{"formula": "Al1 Fe2 Ge1", "sg": "No. 225", "case": "substitutional Zn on the Fe site (Zn_Fe), site fraction 1/16", "xc": "PBEsol+DMFT", "largest long-lived d-shell local moment in the paramagnetic state [μ_B]": 0.304, "largest unscreened (instantaneous) d-shell local moment [μ_B]": 1.645}
{"formula": "CaMnCl6", "case": "sheet", "xc": "PBEsol+DMFT", "largest long-lived d-shell local moment in the paramagnetic state [μ_B]": 3.198, "largest unscreened (instantaneous) d-shell local moment [μ_B]": 3.413}
{"formula": "2H-CrS₂", "case": "neutral S self-interstitial (Sᵢ), 24 atoms/cell", "xc": "PBEsol+DMFT", "largest long-lived d-shell local moment in the paramagnetic state [μ_B]": 0.103, "largest unscreened (instantaneous) d-shell local moment [μ_B]": 1.922}
{"formula": "Co2 Pt1 Te4", "sg": "No. 227", "case": "neutral Pt on the Co site (Pt_Co), 28 atoms/cell", "xc": "PBEsol+DMFT", "largest long-lived d-shell local moment in the paramagnetic state [μ_B]": 0.055, "largest unscreened (instantaneous) d-shell local moment [μ_B]": 1.326}
{"formula": "D019 Fe₃Ga(101̄0) surface", "sg": "No. 194", "case": "slab thickness = 8.8 Å", "xc": "PBEsol+DMFT", "largest long-lived d-shell local moment in the paramagnetic state [μ_B]": 2.124, "largest unscreened (instantaneous) d-shell local moment [μ_B]": 2.506}
{"formula": "Se2 V1", "sg": "No. 187", "xc": "PBEsol+DMFT", "largest long-lived d-shell local moment in the paramagnetic state [μ_B]": 0.584, "largest unscreened (instantaneous) d-shell local moment [μ_B]": 1.865, "quasiparticle mass renormalisation": 1.610}
{"formula": "TaRh", "sg": "P4/mmm", "xc": "PBEsol+DMFT", "largest long-lived d-shell local moment in the paramagnetic state [μ_B]": 0.026, "largest unscreened (instantaneous) d-shell local moment [μ_B]": 1.251, "quasiparticle mass renormalisation": 1.034}
{"formula": "F4 Li1 V1(100) surface", "sg": "No. 65", "case": "slab thickness = 9.6 Å", "xc": "PBEsol+DMFT", "largest long-lived d-shell local moment in the paramagnetic state [μ_B]": 1.964, "largest unscreened (instantaneous) d-shell local moment [μ_B]": 2.111}